## TbP5O14 (space group P21/c)
DFT (r2SCAN) results
electron density of states mass: 0.54 m_e
effective density of conduction states at 300 K: 1e+19 per cm³
distance to the next conduction band: 0.57 eV
hole mass: 27 m_e
hole density of states mass: 14 m_e
effective density of valence states at 300 K: 1.3e+21 per cm³

## Ag1 O8 P2 Sb1 (space group P-3, #147)
DFT (r2SCAN) results
mean Bader basin volume (Ag): 21.1 Å³
mean Bader basin volume (Sb): 8.4 Å³
mean Bader basin volume (P): 2.8 Å³
mean Bader basin volume (O): 14.5 Å³